First-principles data

r2SCAN+rVV10 shifted to the HSE06 gap predicts that NaZn<sub>2</sub>AlTe<sub>4</sub> in I-42m has a calculated onset above band gap of 0.10 eV, an onset of direct absorption at 10 per μm of 3.14 eV, a direct absorption at 589 nm of 0.00 per μm and an efficiency of an ideal solar cell 0.5 μm thick by direct absorption of 15.9 %.